Task: estimate the HSE06 hybrid DFT result for Sn(Sb) (site 2 of 2) in B5P2AsSb2 (R3m) (1 in 6) (remark: doubtful: it includes the strain energy of another functional's geometry).
Answer: ΔE_sub 0.87 eV

Q: What does r2SCAN+SOC give for Li(Pt) in orthorhombic platinum silicide (1 in 16) (remark: doubtful: it includes the strain energy of another functional's geometry)?
A: The ΔE_sub is 0.94 eV.

Task: estimate the r2SCAN+SOC result for Ag(Na) (site 1 of 2) in sodium lead cadmium chloride (Na2PbCdCl6) (R3) (1 in 8) (remark: doubtful: it includes the strain energy of another functional's geometry).
Answer: ΔE_sub 2.94 eV

Q: What does r2SCAN+SOC give for Cd(Au) in Nb-Rh-Au compound Nb6RhAu (Pm-3) (1 in 4)?
A: The ΔE_sub is 1.19 eV.

Q: What does DFT (PBEsol) give for P(Si) (site 3 of 3) in ordered Si0.5Ge0.1Sn0.4 (I-4m2) (1 in 15)?
A: The ΔE_sub is 0.20 eV.

Task: estimate the DFT (PBEsol) result for Fe(Co) (next to 8 Co and 4 Nb) in Ta-Nb-Co-Ni compound TaNbCo5Ni (P4/mmm) (1 in 20).
Answer: ΔE_sub 0.26 eV

Task: estimate the HSE06 hybrid DFT result for Sn(Ga) in yttrium gallium silicide (Y2GaSi2) (P4/mbm) (1 in 6).
Answer: ΔE_sub 0.26 eV

Task: estimate the PET-OMAD-S (machine-learned potential) result for Au substituting for Pt in CoPtNiAl3 (P4/mmm) (1 in 8).
Answer: ΔE_sub 1.30 eV

Task: estimate the r2SCAN meta-GGA result for In(Zn) in La-Pd-Cu-Zn compound LaPdCuZn (R3m) (1 in 8).
Answer: ΔE_sub -0.04 eV

Task: estimate the SCAN+rVV10 result for Pb(In) in ordered In0.5Ga0.5Sb (Pmc2_1) (1 in 8) (remark: doubtful: it includes the strain energy of another functional's geometry).
Answer: ΔE_sub 0.86 eV

Q: What does DFT (PBEsol) give for Re(Ga) in chalcopyrite silver gallium diselenide (I-42d) (1 in 8)?
A: The ΔE_sub is 3.56 eV.

Task: estimate the r2SCAN meta-GGA result for Pb substituting for In in Ti3InN (C2/m) (1 in 6).
Answer: ΔE_sub 0.36 eV

Q: What does HSE06 hybrid DFT give for Cu substituting for Rh (site 2 of 3) in La2Rh4AgAs3 (C222) (1 in 12)?
A: The ΔE_sub is 1.57 eV.

Task: estimate the DFT (PBEsol) result for Sb substituting for Te (site 1 of 3) in Cd6STe5 (C222) (1 in 20) (remark: doubtful).
Answer: ΔE_sub 1.60 eV

Q: What does r2SCAN+D3(BJ)-ATM give for Ca(Sc) (site 1 of 3) in ordered Sc0.5Al0.5N (P4mm) (1 in 12)?
A: The ΔE_sub is 4.60 eV.

Q: What does PET-OMat-S (machine-learned potential) give for Sn(Al) in Y-Sc-Al compound YSc2Al (P4mm) (1 in 8)?
A: The ΔE_sub is -0.44 eV.

Q: What does DFT (PBEsol) give for As substituting for S in Ag2HgSiS2Se2 (Fmm2) (1 in 8)?
A: The ΔE_sub is 1.32 eV.

Q: What does HSE06 hybrid DFT give for Bi(Mg) in chalcopyrite magnesium silicon arsenide (I-42d) (1 in 16) (remark: doubtful: it includes the strain energy of another functional's geometry)?
A: The ΔE_sub is 3.24 eV.

Q: What does HSE06 hybrid DFT give for Bi(Ta) in tantalum niobium molybdenum phosphide (Ta2Nb2MoP5) (P-6m2) (1 in 6) (remark: doubtful: it includes the strain energy of another functional's geometry)?
A: The ΔE_sub is 6.04 eV.

Q: What does SevenNet-0 (machine-learned potential) give for Ta(Zr) in zirconium ruthenium platinum silicide (Zr2RuPt3Si4) (P-4m2) (1 in 8)?
A: The ΔE_sub is 1.76 eV.

Task: estimate the PET-OMat-S (machine-learned potential) result for N(C) in nickel gold carbide (Ni3AuC) (Pm-3m) (1 in 7).
Answer: ΔE_sub -0.66 eV

Q: What does r2SCAN+SOC give for Nb substituting for Ta in TaNi9Sb2 (P4/mmm) (1 in 4) (remark: doubtful: it includes the strain energy of another functional's geometry)?
A: The ΔE_sub is 0.31 eV.

Task: estimate the DFT (PBEsol) result for Ti(Ga) (site 2 of 4) in CdGa4P4S (Cm) (1 in 12).
Answer: ΔE_sub 0.54 eV

Q: What does PET-OMat-S+D3(BJ) (machine-learned potential) give for In substituting for Sn in Mg8SiSn3 (Pm-3m) (1 in 6)?
A: The ΔE_sub is 0.65 eV.

Q: What does r2SCAN meta-GGA give for Mn(Li) (site 1 of 3) in lithium tantalum oxide (Li7TaO6) (R3) (1 in 14)?
A: The ΔE_sub is 3.39 eV.

Q: What does PET-OMat-S+D3(BJ) (machine-learned potential) give for Gd(Y) (site 2 of 3) in B-type yttrium(III) oxide (1 in 18)?
A: The ΔE_sub is 0.32 eV.

Q: What does r2SCAN meta-GGA give for Ba substituting for Sr in LiSr3IrO6 (R-3c) (1 in 12)?
A: The ΔE_sub is 0.41 eV.

Q: What does MS0 give for Ga(Si) (site 1 of 2) in HfWSi2C4 (P3m1) (1 in 8) (remark: doubtful: it includes the strain energy of another functional's geometry)?
A: The ΔE_sub is 1.49 eV.

Task: estimate the PET-OMAD-S (machine-learned potential) result for Hg(Au) in strontium gold gallium germanide (Sr2AuGa4Ge3) (P-4m2) (1 in 4).
Answer: ΔE_sub 0.62 eV

Q: What does r2SCAN+rVV10 give for Ge(P) (site 3 of 3) in In7P6As (Imm2) (1 in 12)?
A: The ΔE_sub is 1.64 eV.

Task: estimate the MS1 result for Cu(Cd) (site 1 of 3) in ordered CdS0.6Se0.4 (C2) (1 in 15) (remark: doubtful: it includes the strain energy of another functional's geometry).
Answer: ΔE_sub 1.63 eV

Task: estimate the HSE06 hybrid DFT result for Cd(Al) (next to 8 Al, 2 Nb, 1 Ta and 1 W) in Ta-Nb-W-Al compound TaNbWAl9 (Fmm2) (1 in 27).
Answer: ΔE_sub 0.86 eV